{"formula": "K2AlF5 (potassium pentafluoroaluminate)", "sg": "P4/mmm", "case": "electron carriers", "xc": "HSE06 with spin–orbit coupling", "thermoelectric power (TEP) at room temperature with doping of 1e+18 per cubic centimetre [μV/K]": -437, "thermoelectric power (TEP) at room temperature with doping of 1e+19 per cubic centimetre [μV/K]": -243, "thermoelectric power (TEP) at room temperature with doping of 1e+20 per cubic centimetre [μV/K]": -86}
{"formula": "orthorhombic palladium diselenide", "case": "at 300 kelvin", "xc": "r²SCAN+rVV10", "median phonon group velocity (heat-carrying modes, minimum-κ direction) [km s⁻¹]": 0.96, "median phonon scattering time for heat-carrying modes in the direction of poorest heat conduction [ps]": 44}
{"formula": "K2Pt(CN)6 (potassium hexacyanoplatinate(IV))", "sg": "P-31m", "xc": "r2SCAN", "vibrational Helmholtz energy A_vib at 50 K [meV per atom]": 97, "vibrational Helmholtz energy A_vib at 100 K [meV per atom]": 93, "vibrational Helmholtz energy A_vib at 200 K [meV per atom]": 78, "vibrational Helmholtz energy A_vib at 298 K [meV per atom]": 56, "vibrational Helmholtz energy A_vib at 600 K [meV per atom]": -47, "vibrational Helmholtz energy A_vib at 1000 K [meV per atom]": -234}
{"formula": "minyulite (KAl2(PO4)2F·4H2O)", "xc": "r²SCAN+rVV10 and r²SCAN", "position of the strongest infrared absorption band [1/cm]": 3330, "I_IR of the strongest band [km/mol]": 3529, "total intensity of the IR-active modes [km/mol]": 24405, "highest polar longitudinal optical phonon frequency [1/cm]": 3444}
{"formula": "CuAlP2S6", "sg": "R3", "xc": "r²SCAN+rVV10", "rms atomic displacement of copper per Cartesian direction at 298 K [Å]": 0.142, "rms atomic displacement of aluminum per Cartesian direction at 298 K [Å]": 0.110, "rms atomic displacement of phosphorus per Cartesian direction at 298 K [Å]": 0.098, "rms atomic displacement of sulfur per Cartesian direction at 298 K [Å]": 0.110}
{"formula": "neodymium uranium sulfide Nd2US5", "sg": "Pnma", "xc": "r²SCAN+U and PBEsol+U", "ε_inf": 8.95, "ionic dielectric constant": 11.3, "index of refraction (n)": 2.99, "Δn": 0.077, "electronic zero-frequency reflectivity R(0)": 0.249, "α_el [Å³ per formula unit]": 31.9}
{"formula": "barium gold sulfide BaAu2S2", "sg": "I41/amd", "case": "holes in the valence band", "xc": "HSE06 with spin–orbit coupling", "thermoelectric power (TEP) at 600 K with doping of 1e+18 per cubic centimetre [μV/K]": 654, "thermoelectric power (TEP) at 600 K with doping of 1e+19 per cubic centimetre [μV/K]": 457, "thermoelectric power (TEP) at 600 K with doping of 1e+20 per cubic centimetre [μV/K]": 264, "thermoelectric power (TEP) at 600 K with doping of 1e+21 per cubic centimetre [μV/K]": 91}
{"formula": "aluminum tantalum oxide AlTa2O6", "sg": "P42/mnm", "xc": "r2SCAN", "u_rms,∥c(Al, 298 K) [Å]": 0.057, "root-mean-square displacement of aluminum perpendicular to the c axis at 298 K [Å]": 0.060, "u_rms,∥c(Ta, 298 K) [Å]": 0.051, "root-mean-square displacement of tantalum perpendicular to the c axis at 298 K [Å]": 0.055, "u_rms,∥c(O, 298 K) [Å]": 0.065, "root-mean-square displacement of oxygen perpendicular to the c axis at 298 K [Å]": 0.069}
{"formula": "WO(P2O7)", "sg": "Pnma", "case": "holes in the valence band", "xc": "HSE06 with spin–orbit coupling", "remark": "The holes are so heavy that they may hop rather than move in bands, which the calculation assumes", "thermoelectric power (TEP) at 600 K with doping of 1e+18 per cubic centimetre [μV/K]": 762, "thermoelectric power (TEP) at 600 K with doping of 1e+19 per cubic centimetre [μV/K]": 564, "thermoelectric power (TEP) at 600 K with doping of 1e+20 per cubic centimetre [μV/K]": 366, "thermoelectric power (TEP) at 600 K with doping of 1e+21 per cubic centimetre [μV/K]": 169}
{"formula": "lithium barium antimonide LiBaSb", "sg": "P63/mmc", "xc": "r²SCAN with spin–orbit coupling", "remark": "The undoped crystal's own electrons and holes change the coefficient by 10 μV/K or more up to 10¹⁸ per cm³ at 900 K, and the second set's often at heavier doping and lower temperature too. Those values hang on the gap, and on giving electrons and holes the same relaxation time. r2SCAN usually makes a gap too narrow. HSE06 gives these bands a gap of 1.04 eV", "intrinsic S at T = 600 K (DOS scattering model) [μV/K]": 456, "intrinsic S at T = 900 K (DOS scattering model) [μV/K]": 309}
{"formula": "Sr2VO3(PO4)", "sg": "Cm", "xc": "r2SCAN", "strontium phonon band centre [1/cm]": 135, "vanadium phonon band centre [1/cm]": 424, "phosphorus phonon band centre [1/cm]": 627, "oxygen phonon band centre [1/cm]": 453}
{"formula": "Mg6ZnVO8", "sg": "P4/mmm", "xc": "HSE06", "ε_inf": 3.41, "index of refraction (n)": 1.85, "Δn": 0.013, "electronic zero-frequency reflectivity R(0)": 0.088, "α_el [Å³ per formula unit]": 16.1}